DFT results

| Compound | System | Functional | Remark | ΔE_B(In 1s, initial state) with respect to the pristine-film In average [eV] | In 1s BE shift (initial state only, same atom, defective minus pristine) [eV] |
|---|---|---|---|---|---|
| amorphous In-Ga-Zn oxide (In:Ga:Zn = 4:1:1) | In atom (bonded to 6 O; 3.82 Å from the defect) at interstitial H (charge +1; as a hydroxyl; nearest metals Ga at 2.7 Å, Ga at 2.7 Å, In at 2.8 Å, In at 2.8 Å and In at 3.0 Å) | DFT-r2SCAN | not checked against measurements; a learned potential made the glass; without the cell's charged background, about 0.2 eV higher per unit of positive charge; with the core hole its sign may differ | 0.33 | 0.03 |
| amorphous In-Ga oxide (In:Ga = 1:1) | In atom (bonded to 5 O; 2.46 Å from the defect) at an O vacancy (charge 0; the missing O was bonded to 3 In and 1 Ga; nearest metals Ga at 1.5 Å, In at 2.0 Å, In at 2.4 Å, In at 2.5 Å and Ga at 3.5 Å) | DFT-r2SCAN | not checked against measurements; a learned potential made the glass; with the core hole its sign may differ | 0.41 | 0.33 |
| amorphous 2:1:3 indium-gallium-zinc oxide | In atom (bonded to 4 O; to 6 O without the defect; 2.69 Å from the defect) at an O vacancy (charge +2; the missing O was bonded to 3 In and 1 Zn; nearest metals In at 2.1 Å, In at 2.4 Å, In at 2.7 Å, Zn at 2.8 Å and Zn at 3.4 Å) | DFT-r2SCAN | not checked against measurements; a learned potential made the glass; includes a lasting rearrangement of the glass; without the cell's charged background, about 0.2 eV higher per unit of positive charge; with the core hole its sign may differ | -0.20 | 0.06 |
| amorphous In2O3 (a-In2O3) | In atom (bonded to 5 O; to 6 O without the defect; 2.66 Å from the defect) at an O vacancy (charge 0; the missing O was bonded to 4 In; nearest metals In at 1.7 Å, In at 2.0 Å, In at 2.3 Å, In at 2.7 Å and In at 3.4 Å) | DFT-r2SCAN | not checked against measurements; a learned potential made the glass; with the core hole its sign may differ | 0.27 | 0.03 |
| amorphous In-Zn oxide (In:Zn = 2:1) | In atom (bonded to 6 O and 1 H; to 6 O without the defect; 2.01 Å from the defect) at interstitial H (charge -1; as H on metal; nearest metals Zn at 1.9 Å, In at 2.0 Å, Zn at 2.1 Å, Zn at 2.8 Å and In at 3.3 Å) | DFT-r2SCAN | not checked against measurements; a learned potential made the glass; usually not the lowest form at this charge; without the cell's charged background, about 0.2 eV higher per unit of positive charge; with the core hole its sign may differ | 0.01 | -0.20 |
| amorphous 3:1:1 indium-gallium-zinc oxide | In atom (bonded to 5 O; 3.54 Å from the defect) at an O vacancy (charge +2; the missing O was bonded to 3 In; nearest metals In at 2.2 Å, In at 2.5 Å, In at 3.1 Å, Ga at 3.5 Å and In at 3.5 Å) | DFT-r2SCAN | not checked against measurements; a learned potential made the glass; without the cell's charged background, about 0.2 eV higher per unit of positive charge; with the core hole its sign may differ | 0.01 | 0.09 |